DFT results

Crystal, Space group, System, Method, Remark, Overall reaction energy per removed atom [eV]
"fluorinated bixbyite In2O3(111), with 3.4 F per nm²", -, "reaction In* + 3 F* + 3 Zn(C2H5)2(g) → In vacancy + In(C2H5)3(g) + 3 ZnF(C2H5)(g) at a top In atom (originally bonded to 3 O and 3 F), 1.78 nm² cell", ωB97M-V//r²SCAN+rVV10, r2SCAN+rVV10 missed its lab check on which materials etch, 5.59
MgCl2(10-14), -, "reaction Mg* + 2 Cl* + 2 NH3(g) → Mg vacancy + MgCl2(NH3)2(g) at a top Mg atom (originally bonded to 5 Cl), 1.56 nm² cell", HSE06-D3(BJ)//r²SCAN+rVV10, not checked against measurements, 1.09
"a-HfO2 surface, F surface density 6.7 nm⁻²", -, "reaction Hf* + 4 F* + Al(CH3)3(g) → Hf vacancy + HfF3(CH3)(g) + AlF(CH3)2(g) at a top Hf atom (originally bonded to 5 F and 1 O), A = 1.19 nm² per surface cell", RPBE//r²SCAN+rVV10, "r2SCAN+rVV10 missed its lab check on which materials etch; one patch of a glass that a learned potential made; the surface is metastable, as it has a lower form", 1.66
adsorbate-free α-Al2O3(0001), -, "reaction Al* + 3 HCl(g) + NH3(g) → Al vacancy holding 3 H + AlCl3(NH3)(g) at a top Al atom (originally bonded to 3 O), A = 1.37 nm² per surface cell", ωB97M-V//r²SCAN+rVV10, not checked against measurements, -2.91
NiCl2 (bulk), R-3m, etch reaction NiCl2(s) + HBr(g) → NiClBr(g) + HCl(g), r²SCAN+rVV10, -, 2.46
F-terminated m-ZrO2(-111) (18.0 F nm⁻²), -, "reaction Zr* + 4 F* + 4 HI(g) → Zr vacancy + ZrI4(g) + 4 HF(g) at a top Zr atom (originally bonded to already come out onto the surface, 6.4 Å from its site, and has 6 F), reconstructed surface, 1.33 nm² cell", ωB97M-V//r²SCAN+rVV10, "r2SCAN+rVV10 missed its lab check on which materials etch; the surface has many rebuilt forms, and lower ones may exist; the surface is metastable, as it has a lower form", 3.92
HfF4 (100) surface, -, "reaction Hf* + 4 F* + 3 SiH4(g) → Hf vacancy + HfH3F(g) + 3 SiH3F(g) at a top Hf atom (originally bonded to 6 F), A = 1.52 nm² per surface cell", RPBE//r²SCAN+rVV10, r2SCAN+rVV10 missed its lab check on which materials etch, 4.37
GaF3 (bulk), R-3c, etch reaction GaF3(s) + Hacac(g) → GaF2(acac)(g) + HF(g), HSE06-D3(BJ)//r²SCAN+rVV10, only r2SCAN+rVV10 has a lab check's verdict, 1.46
amorphous ZrF4, -, "reaction Zr* + 4 F* + 4 SiCl4(g) → Zr vacancy + ZrCl4(g) + 4 SiFCl3(g) at a top Zr atom (originally bonded to 6 F), 1.39 nm² cell", HSE06-D3(BJ)//r²SCAN+rVV10, r2SCAN+rVV10 missed its lab check on which materials etch; one site of one small amorphous model, 1.55
LaCl3 (10-10) surface, -, "reaction La* + 3 Cl* + 3 H2(g) → La vacancy + LaH3(g) + 3 HCl(g) at a top La atom (originally bonded to 8 Cl), A = 1.96 nm² per surface cell", r²SCAN+rVV10, this method missed its lab check on which materials etch, 12.45
ZnCl2 (bulk), Pna21, etch reaction ZnCl2(s) + THF(g) → ZnCl2(THF)(g), ωB97M-V//r²SCAN+rVV10, only r2SCAN+rVV10 has a lab check's verdict, 0.73
InF3 (01-12) surface, -, "reaction In* + 3 F* + 2 HBr(g) → In vacancy + InFBr2(g) + 2 HF(g) at a top In atom (originally bonded to 6 F), A = 1.17 nm² per surface cell", RPBE//r²SCAN+rVV10, r2SCAN+rVV10 missed its lab check on which materials etch, 1.74
"α-AlF3(01-12), five-coordinated site", -, "reaction Al* + 3 F* + Hhfac(g) → Al vacancy + AlF2(hfac)(g) + HF(g) at a top Al atom (originally bonded to 5 F), A = 1.92 nm² per surface cell", RPBE//r²SCAN+rVV10, r2SCAN+rVV10 missed its lab check on which materials etch, 2.58
amorphous HfF4 (a-HfF4), -, "reaction Hf* + 4 F* + 2 Zn(C2H5)2(g) → Hf vacancy + HfF2(C2H5)2(g) + 2 ZnF(C2H5)(g) at a top Hf atom (originally bonded to 6 F), A = 1.39 nm² per surface cell", HSE06-D3(BJ)//r²SCAN+rVV10, r2SCAN+rVV10 missed its lab check on which materials etch; one site of one small amorphous model, 4.91
bulk Cu, Fm-3m, etch reaction Cu(s) + HCOOH(g) → Cu(HCOO)(g) + 0.5 H2(g), rev-vdW-DF2//r²SCAN+rVV10, only r2SCAN+rVV10 has a lab check's verdict, 2.77
hexacoordinate site on the (100) face of ScF3, -, "reaction Sc* + 3 F* + 2 Hacac(g) → Sc vacancy + ScF(acac)2(g) + 2 HF(g) at a top Sc atom (originally bonded to 6 F), A = 1.62 nm² per surface cell", r²SCAN+rVV10, this method missed its lab check on which materials etch; includes a rearrangement of the surface; the vacancy's form may be peculiar to r2SCAN+rVV10, 3.37
YF3(010), -, "reaction Y* + 3 F* + 2 NH3(g) → Y vacancy + YF3(NH3)2(g) at a top Y atom (originally bonded to 8 F), 1.66 nm² cell", rev-vdW-DF2//r²SCAN+rVV10, not checked against measurements, 3.32
ZnF2 (bulk), P42/mnm, etch reaction ZnF2(s) + CH4(g) → ZnF(CH3)(g) + HF(g), RPBE//r²SCAN+rVV10, only r2SCAN+rVV10 has a lab check's verdict, 1.84
LaF3 (0001) surface, -, "reaction La* + 3 F* + 2 pyridine(g) → La vacancy + LaF3(py)2(g) (py = pyridine) at a top La atom (originally bonded to 9 F), A = 1.33 nm² per surface cell", HSE06-D3(BJ)//r²SCAN+rVV10, not checked against measurements, 3.91
MnCl2 (10-14) surface, -, "reaction Mn* + 2 Cl* + 2 PMe3(g) → Mn vacancy + MnCl2(PMe3)2(g) at a top Mn atom (originally bonded to 5 Cl), A = 1.58 nm² per surface cell", rev-vdW-DF2//r²SCAN+rVV10, not checked against measurements, 0.25
amorphous AlOF (a-AlOF), -, "reaction Al* + 3 F* + SiCl4(g) → Al vacancy + AlF2Cl(g) + SiFCl3(g) at a top Al atom (originally bonded to 4 F and 2 O), reconstructed surface, 1.39 nm² cell", RPBE//r²SCAN+rVV10, r2SCAN+rVV10 missed its lab check on which materials etch; one site of one small amorphous model, 2.78
bare bixbyite Y2O3(111), -, "reaction Y* + 3 HCl(g) + CO(g) → Y vacancy holding 3 H + YCl3(CO)(g) at a top Y atom (originally bonded to 5 O), 1.94 nm² cell", RPBE//r²SCAN+rVV10, not checked against measurements, -1.13
fluorinated rutile SnO2(110) slab with 9.3 surface F per nm², -, "reaction Sn* + 4 F* + 2 HCOOH(g) → Sn vacancy + SnF2(HCOO)2(g) + 2 HF(g) at a top Sn atom (originally bonded to 5 O and 1 F), A = 1.29 nm² per surface cell", ωB97M-V//r²SCAN+rVV10, r2SCAN+rVV10 missed its lab check on which materials etch; sensitive to the slab's thickness, 5.50
MgF2(110), -, "reaction Mg* + 2 F* + 2 SiBr4(g) → Mg vacancy + MgBr2(g) + 2 SiFBr3(g) at a top Mg atom (originally bonded to 5 F), 1.58 nm² cell", r²SCAN+rVV10, this method missed its lab check on which materials etch, 4.51